We ran rev-vdW-DF2 on the Ru(C2H5)(CO)/Ru(10-15) adsorption system and found that its length of the C–O bond in the adsorbed state is 1.19 angstrom. We ran rev-vdW-DF2 on Ti(CH3CH(CH3)O)(NH) on N/Ti-terminated TiN(100) and found that its length of the C–O bond in the adsorbed state is 1.42 angstrom and its length of the Ti–N bond in the adsorbed state is 1.85 angstrom. When Al-terminated Al3Ti(110) slab carrying adsorbed Al(CH3CH(CH3)O)(CH3) is calculated with rev-vdW-DF2, the length of the C–O bond in the adsorbed state is 1.46 angstrom. We ran rev-vdW-DF2 on AlH2(dmap) adsorbed on Al/Ni-terminated NiAl(110) (dmap: 1-dimethylamino-2-propoxide) and found that its length of the C–O bond in the adsorbed state is 1.44 angstrom, its length of the Al–N bond in the adsorbed state is 2.17 angstrom, its length of the longest C-N bond within the adsorbed species is 1.49 angstrom and its length of the longest Al-H bond within the adsorbed species is 1.88 angstrom. When CH3C(CH)O on the Al/Rh-terminated (110) surface of RhAl is calculated with rev-vdW-DF2, the length of the C–O bond in the adsorbed state is 1.35 angstrom. We ran rev-vdW-DF2 on MoCp(CO)(NO) adsorbed on Mo(110) and found that its length of the C–O bond in the adsorbed state is 1.35 angstrom, its length of the Mo–N bond in the adsorbed state is 2.10 angstrom and its length of the N–O bond in the adsorbed state is 1.48 angstrom. We ran rev-vdW-DF2 on Al(dmap)(CH3)2 adsorbed on Al-terminated θ-CuAl2(001) (dmap: 1-dimethylamino-2-propoxide) and found that its length of the C–O bond in the adsorbed state is 1.45 angstrom and its length of the longest C-N bond within the adsorbed species is 1.49 angstrom.